Computed values

At the HSE06 level, In2GaAlN2P2 [Pm] shows a calculated bandgap energy of 0.0 eV. According to HSE12, a (10-10) film of Zr2NiZn3 (about 9 Å thick (on the ordered crystal's own axes), with Hg for the outermost Zn) has a calculated bandgap energy of 0.0 eV. According to HSE06, the Ag2Al (010) surface [P21/m] (film 6.0 angstroms in thickness) has a calculated bandgap energy of 0.0 eV. According to HSE06, K2TlBr3 [Immm] has a calculated bandgap energy of 4.6 eV. At the HSE06 level, the La3PdGa3Ge2 (10-10) surface [P-62m] (film 12.5 angstroms in thickness) shows a calculated bandgap energy of 0.0 eV. According to HSE06, the wolframite-type iron(II) molybdate (001) surface [P2/c] (film 4.9 angstroms in thickness) has a calculated bandgap energy of 2.4 eV. At the HSE06 level, the La5NS4 (110) surface [I4/mmm] (film 5.7 angstroms in thickness) shows a calculated bandgap energy of 0.0 eV. According to HISS, the BaCdOPo (11-20) surface [P63mc] (film 11.1 angstroms in thickness) has a calculated bandgap energy of 2.5 eV.